First-principles data

Within SG4, Al$_2$CuNiPt$_2$Ti$_2$ (No. 115) (-3% axial strain in the [001] direction) is found to have a volume of 14 A^3/atom.
Within HSE06, Ga6Sb3Se2S (C2/m) (remark: doubtful: the cell and its end members may not have kept one structure) is found to have a mixing energy relative to Ga$_2$SbSe and Ga$_2$SbS in the R-3m structure of 1.131 meV per atom.